formula, symmetry, functional, ΔH_f [eV per atom]
hafnium vanadium oxide (Hf3VO8), "P-4m2, No. 115", GGA-PBEsol, -3.13